Computed values

r2SCAN meta-GGA run on ZnCo2Si [No. 123] finished: modulus of rigidity = 99 GPa, modulus of elasticity in tension = 254 GPa
r2SCAN meta-GGA run on Al9Fe4 [No. 139] finished: modulus of rigidity = 100 GPa, modulus of elasticity in tension = 235 GPa
r2SCAN meta-GGA run on Sc2Cd2Ba3P2O5 [No. 139] finished: modulus of rigidity = 51 GPa, modulus of elasticity in tension = 128 GPa
r2SCAN+U+rVV10 run on ZnCu6O4 [No. 23] finished: modulus of rigidity = 15 GPa, modulus of elasticity in tension = 43 GPa
GGA-PBEsol run on CuNi2Ba2N2 [No. 15] finished: modulus of rigidity = 24 GPa, modulus of elasticity in tension = 65 GPa
r2SCAN meta-GGA run on Zn4BeY [No. 187] finished: modulus of rigidity = 61 GPa, modulus of elasticity in tension = 151 GPa
r2SCAN meta-GGA run on Mn4CN [No. 187] finished: modulus of rigidity = 84 GPa, modulus of elasticity in tension = 198 GPa
r2SCAN meta-GGA run on TiY10B16O3 [No. 164] finished: modulus of rigidity = 152 GPa, modulus of elasticity in tension = 352 GPa